Calculated properties

Formula	Symmetry	Functional	DOS within ~0.2 eV of EF [states/eV per atom]	Spin polarization P close to the Fermi level [%]	Maximum site-projected spin moment [μB]
MnPd7	Cmmm	optPBE-vdW	1.502	7.56	3.817